Simulation summary

* orthorhombic Pt-Al compound PtAl2 (#62): r2SCAN meta-GGA ε′(633 nm) -0.75, ε2 at 633 nm 15
* monoclinic chromium plutonium sulfide Cr2Pu5S12 (#12): r2SCAN meta-GGA average volume of chromium atoms by Bader partitioning 9.5 Å³, average volume of plutonium atoms by Bader partitioning 19.6 Å³, average volume of sulfur atoms by Bader partitioning 26.1 Å³
* trigonal silver uranium iodide AgUI6 (#162): r2SCAN+rVV10 shifted to the HSE06 gap ordinary-ray index of refraction at a wavelength of 589 nm 2.61, real part of the refractive index for E ∥ c at 589 nm 2.28
* tetragonal Cr-Pt-Al compound CrPt6Al (#123): r2SCAN meta-GGA bulk modulus B0 241 GPa
* tetragonal Ca-Sc compound CaSc (#129): r2SCAN meta-GGA ρ × λ (worst axis) 72.0 ×10⁻¹⁶ Ω m², spin polarisation of the current -46 %
* K3Ac(BO3)2 (P-3m1): r2SCAN meta-GGA number of electrons in occupied 2p states per B atom 1.1, VBM-referenced center of mass of the occupied B 2p partial DOS -4.00 eV, number of electrons in occupied 2p states per O atom 4.9, VBM-referenced center of mass of the occupied O 2p partial DOS -2.38 eV
* triclinic C22H18CuN10O14S4 (#2): r2SCAN+rVV10 shifted to the HSE06 gap zero-frequency electronic refractive index 1.89, high-frequency dielectric constant ε∞ 3.56, optical constant n at 589 nm 1.97, long-wavelength Δn 0.380, birefringence Δn at 589 nm 0.454, direct-transition absorption onset at α = 1 × 10⁴ cm⁻¹ 2.90 eV
* tetragonal Hf-Pt-Ag compound Hf2PtAg3 (#99): r2SCAN meta-GGA plasma energy 3.19 eV, √⟨v_F²⟩ 5.15 ×10⁵ m/s, bulk resistivity × electron mean free path 26.2 ×10⁻¹⁶ Ω m², minimum unscreened plasma frequency 1.89 eV, maximum plasma frequency 3.67 eV, ρλ product along the best axis 20.1 ×10⁻¹⁶ Ω m²
* monoclinic yttrium copper fluoride YCu2F6 (#12): r2SCAN+U plasma energy 0.96 eV, √⟨v_F²⟩ 1.11 ×10⁵ m/s, bulk resistivity × electron mean free path 59.4 ×10⁻¹⁶ Ω m², minimum unscreened plasma frequency 0.17 eV, maximum plasma frequency 1.64 eV, ρλ product along the best axis 20.4 ×10⁻¹⁶ Ω m²
* triclinic C11H11BrS3Si (#2): HSE06 hybrid DFT theoretical direct band gap 3.97 eV, bandgap calculated with spin–orbit coupling (SOC) 3.91 eV
* hexagonal titanium tin bismuth nitride Ti4SnBiN2 (#187): r2SCAN meta-GGA Ti 3d contribution to N(EF) in states per eV per Ti atom 0.96, Sn 5s contribution to N(EF) in states per eV per Sn atom 0.032, Sn 5p contribution to N(EF) in states per eV per Sn atom 0.26, Bi 6s contribution to N(EF) in states per eV per Bi atom 0.017, Bi 6p contribution to N(EF) in states per eV per Bi atom 0.38, N 2p contribution to N(EF) in states per eV per N atom 0.062
* Tb2Pt9Ge3 (C2/c): r2SCAN meta-GGA number of electrons in occupied 4p states per Ge atom 2.8, centroid of the occupied Ge 4p PDOS (EF = 0) -4.99 eV